Calculated properties

[r²SCAN+rVV10] Mg3AlSb2P (C2221, orthorhombic): ΔH_f = -0.43 eV per atom